Calculated properties

[r2SCAN+rVV10] nickel monoaluminide (110)/zinc germanium nitride (010): d_min (film–substrate) = 1.88 Å, interface dipole potential = -0.11 eV
[r²SCAN] TiP on Ge(110): interface energy = 1.47 J/m^2
[r2SCAN with hybrid band edges] a-B₀.₇Hf₀.₃O₁.₆₅–gallium nitride interface (remark: a learned potential made the glass): VBM of GaN relative to B₀.₇Hf₀.₃O₁.₆₅ = 1.821 eV
[r2SCAN+rVV10 with HSE06 band edges] I41/amd TiO2(112) on Cm AlGa3N4(010) [wurtzite (11-20)]: VBM of TiO₂ relative to AlGa₃N₄ = -1.03 eV, CBM of TiO₂ relative to AlGa₃N₄ = -1.17 eV
[r2SCAN with HSE06 band edges] VPd3 on 3C-SiC(001) (remark: this method failed its lab check): Schottky barrier to the conduction band = 0.74 eV, Schottky barrier to the valence band = 1.48 eV
[r2SCAN+rVV10 with HSE06 band edges] hexagonal boron nitride (0001) covered by hexagonal silicon nitride (10-10): VBM of Si₃N₄ relative to BN = 0.47 eV, CBM of Si₃N₄ relative to BN = 0.75 eV
[r2SCAN+rVV10] R32 Ni3Se2(10-11) on R-3m CuFeO2(01-12) (remark: this method failed a lab check: work of separation): work of separation = 0.81 J/m^2
[r2SCAN+rVV10] strontium carbonate (100)/yttrium oxyfluoride (0001): work of separation = 0.55 J/m^2, d_min (film–substrate) = 2.36 Å, interface dipole potential = -0.58 eV
[r2SCAN+rVV10] tungsten mononitride (0001)/yttrium iodide (0001) (remark: this method failed a lab check: work of separation): work of separation = 0.34 J/m^2
[r2SCAN+rVV10 with HSE06 band edges] silver indium oxide (11-20) covered by dysprosium oxytelluride (101) (remark: 4f levels left out): VBM of Dy₂O₂Te relative to AgInO₂ = 1.18 eV, CBM of Dy₂O₂Te relative to AgInO₂ = 1.23 eV
[dielectric-dependent PBE0] amorphous Ta0.6Hf0.4O2.3 on monolayer WS2 (remark: a learned potential made the glass; this method failed its lab check): calculated E_g,ins = 5.632 eV
[r2SCAN+rVV10 with HSE06 band edges] tungsten ditelluride/WTeS bilayer (remark: this method failed a lab check: barrier for holes): VBM of WTeS relative to WTe₂ = -1.222 eV